r²SCAN run on tetragonal Pd₂PuSi₂ (I4/mmm, tetragonal) finished: optical reflectivity R at 450 nm = 41 %, optical reflectivity R at 550 nm = 51 %, optical reflectivity R at 633 nm = 52 %, optical reflectivity R at 650 nm = 54 %